{"compound": "V₃SiO₆", "space_group": "I4₁/amd, no. 141", "method": "r2SCAN+U", "atomic volume [Å^3/atom]": 10}
{"compound": "Zn₃CuO₃", "space_group": "Pmm2, no. 25", "method": "r²SCAN", "crystallographic density Dx [g/cm³]": 6.19, "energy above the lowest-energy combination of other phases [meV atom⁻¹]": 47, "crystal binding energy relative to isolated atoms [eV per atom]": 3.76, "DOS at the Fermi level [per eV per atom]": 0.06}
{"compound": "RuMn₃", "space_group": "Immm, no. 71", "method": "r²SCAN", "crystallographic density Dx [g/cm³]": 8.03, "energy above the lowest-energy combination of other phases [meV atom⁻¹]": 7, "crystal binding energy relative to isolated atoms [eV per atom]": 4.14, "DOS at the Fermi level [per eV per atom]": 0.52}
{"compound": "CPN₃", "space_group": "P3, no. 143", "method": "r2SCAN+rVV10", "atomic volume [Å^3/atom]": 17}
{"compound": "MoMnO₄", "space_group": "Pnma, no. 62", "method": "HSE06", "theoretical electronic band gap [eV]": 3.5}
{"compound": "NiAs₂S₄", "space_group": "C2/m, no. 12", "method": "r2SCAN+rVV10", "atomic volume [Å^3/atom]": 21}
{"compound": "ZnCoB", "space_group": "P6/mmm, no. 191", "method": "r²SCAN", "crystallographic density Dx [g/cm³]": 6.36, "energy above the lowest-energy combination of other phases [meV atom⁻¹]": 322, "crystal binding energy relative to isolated atoms [eV per atom]": 4.00, "DOS at the Fermi level [per eV per atom]": 0.13}
{"compound": "Nb₂Sc₄C₃O₃", "space_group": "P3̄m1, no. 164", "method": "r²SCAN", "crystallographic density Dx [g/cm³]": 5.47, "energy above the lowest-energy combination of other phases [meV atom⁻¹]": 70, "crystal binding energy relative to isolated atoms [eV per atom]": 7.04, "DOS at the Fermi level [per eV per atom]": 0.23}
{"compound": "FeS", "space_group": "P2/c, no. 13", "observed": "FeS (troilite, P-62c): bulk modulus 82 GPa (single crystal, diamond-anvil XRD)", "method": "r²SCAN", "incompressibility [GPa]": 25}
{"compound": "AuTlSe", "space_group": "Pmma, no. 51", "method": "a learned potential, harmonic, on a structure that the potential relaxed and DFT didn't", "minimum optical mode frequency at Γ from a machine-learning force field (MLFF, imaginary modes negative) [cm⁻¹]": 35, "highest Γ-point phonon frequency without LO-TO splitting (machine-learning potential) [cm⁻¹]": 246, "phonon ω_min over cell-doubling q (ML potential, < 0 if imaginary) [cm⁻¹]": 18, "largest imaginary phonon frequency from a machine-learning potential (given as negative, 0 if none) [cm⁻¹]": 0, "phonon ω_max (MLIP) [cm⁻¹]": 254, "average phonon frequency from a machine-learning interatomic potential [cm⁻¹]": 89}
{"compound": "MoFeY₂O₆", "space_group": "R3, no. 146", "method": "r2SCAN+U", "incompressibility [GPa]": 159}
{"compound": "NbHfBa₂Te₆", "space_group": "P1̄, no. 2", "method": "r2SCAN+rVV10", "magnetic moment per atom [μB/atom]": 0.0}